DFT results

r²SCAN with HSE06 band edges run on α-gallium(III) oxide, As substituting for O (As_{O}), atoms exchanged with reservoirs of the pure elements (remark: an unsure finite-size correction; not checked against measurements) finished: formation energy ΔEf with the Fermi level at the center of the bandgap = 6.11 eV, equilibrium charge state for a mid-gap Fermi level = 5 e
rev-vdW-DF2 with HSE06 band edges run on 1T-hafnium disulphide, Zn at an interstitial site (Zn_{i}), atoms exchanged with reservoirs of the pure elements (remark: a lower state may be missing; not checked against measurements) finished: formation energy ΔEf with the Fermi level at the center of the bandgap = -0.59 eV, equilibrium charge state for a mid-gap Fermi level = 2 e
rev-vdW-DF2 with HSE06 band edges run on YAl3N4 [Cm], W on Al's site, an ordered alloy, on the 2a site with 4 N neighbours at a mean 1.96 Å, with the pure elements as reservoirs (remark: not checked against measurements) finished: formation energy ΔEf with the Fermi level at the center of the bandgap = 3.12 eV, equilibrium charge state for a mid-gap Fermi level = 2 e
rev-vdW-DF2 with HSE06 band edges run on tetragonal GeSi3 [P-4m2], Mg at an interstitial site (Mg_{i}), chemically ordered alloy, elemental reservoirs (Δμi = 0 for all species) (remark: a lower state may be missing; not checked against measurements) finished: formation energy ΔEf with the Fermi level at the center of the bandgap = 1.79 eV, equilibrium charge state for a mid-gap Fermi level = 2 e
HSE06 run on Y3Al5O12 garnet, Zn at an interstitial site (Zn_{i}), atoms exchanged with reservoirs of the pure elements (remark: a lower state may be missing; not checked against measurements) finished: formation energy ΔEf with the Fermi level at the center of the bandgap = 3.12 eV, equilibrium charge state for a mid-gap Fermi level = 2 e, formation energy at the VBM for charge state +2 = -3.17 eV, formation energy at the VBM for charge state 0 = 7.65 eV
HSE06 run on rhombohedral BTO, F substituting for O (F_{O}), atoms exchanged with reservoirs of the pure elements (remark: not checked against measurements) finished: formation energy ΔEf with the Fermi level at the center of the bandgap = -1.99 eV, equilibrium charge state for a mid-gap Fermi level = 1 e, formation energy at the VBM for charge state +1 = -4.13 eV, formation energy at the VBM for charge state 0 = -0.56 eV
HSE06 run on cubic boron nitride, H at an interstitial site (H_{i}), atoms exchanged with reservoirs of the pure elements (remark: not checked against measurements) finished: formation energy ΔEf with the Fermi level at the center of the bandgap = 4.22 eV, equilibrium charge state for a mid-gap Fermi level = 1 e, formation energy at the VBM for charge state +1 = 1.33 eV, formation energy at the VBM for charge state 0 = 5.24 eV, formation energy at the VBM for charge state -1 = 9.18 eV
r²SCAN with HSE06 band edges run on FeSi-type ruthenium monosilicide [P2_13], Co at an interstitial site (Co_{i}), atoms exchanged with reservoirs of the pure elements (remark: an unsure finite-size correction; a lower state may be missing; not checked against measurements) finished: formation energy ΔEf with the Fermi level at the center of the bandgap = 3.17 eV, equilibrium charge state for a mid-gap Fermi level = 1 e